formula & symmetry & case & theory & remark & result & experiment \\
\hline
SnCoAg$_2$S$_4$ & I$\bar{4}$ & - & DFT (LDA) & - & maximum spin magnetic moment on a single atom 2.063 μ_B & - \\
MnNa$_2$RbO$_4$ & I$\bar{4}$ & - & PBEsol+SOC & - & maximum spin magnetic moment on a single atom 1.578 μ_B; maximum magnitude of the site-projected orbital moment 0.034 μ_B & - \\
PbNiF$_6$ & R$\bar{3}$ & - & EV93 & - & maximum spin magnetic moment on a single atom 1.699 μ_B & - \\
BiCrCl6 & C2 & on the lattice of BiCrBr6 & optB88-vdW+U & - & maximum spin magnetic moment on a single atom 3.009 μ_B & - \\
Fe$_2$Sr$_2$O$_5$ & Pbcm & -0.8% uniaxial strain along [010] & DFT-HSE06 & - & maximum spin magnetic moment on a single atom 4.132 μ_B & unstrained Fe2Sr2O5 (Pnma): ordered moment 4.5 μB (for Fe, 77 K) \\
Cr3Sn & Pm-3n & on the lattice of Cr3Al & DFT-PBEsol & - & maximum spin magnetic moment on a single atom 0.000 μ_B; ν$_H$ 0.324; speed of sound (longitudinal, polycrystalline) 7.564 km/s; polycrystalline shear wave velocity 3.862 km/s; Debye temperature (elastic) 567.1 K & - \\
ordered TiReS$_{1.5}$Te$_{2.5}$ & P3m1 & - & r²SCAN+rVV10 & doubtful & maximum spin magnetic moment on a single atom 0.787 μ_B & - \\
MnNaCsH$_6$ & F$\bar{4}$3m & - & DFT-PBEsol & - & maximum spin magnetic moment on a single atom 3.050 μ_B; E$_{MCA}$ (positive: easy axis, negative: easy plane) 0.000 meV per atom; MCA energy density (+ easy axis, − easy plane) 0.000 MJ/m³; orbital magnetic moment μ$_L$ of the most magnetic species -0.003 μ_B & - \\
NiScO$_3$ & Pnma & spins ferromagnetic & DFT-HSE06 & - & maximum spin magnetic moment on a single atom 1.064 μ_B & - \\
MnLi$_2$SiSe$_4$ & I$\bar{4}$2m & - & AM05 & - & maximum spin magnetic moment on a single atom 4.218 μ_B & - \\
V$_2$NiMnO$_7$ & C2 & -4.5% uniaxial strain along [001] & DFT-r2SCAN & not the ground state & maximum spin magnetic moment on a single atom 4.193 μ_B; strain energy per atom 8.811 meV per atom; uniaxial stress (tension positive) -4.888 GPa & - \\
K2AgMnBr6 & C2/m & spins ferromagnetic & LAK & - & maximum spin magnetic moment on a single atom 4.149 μ_B & - \\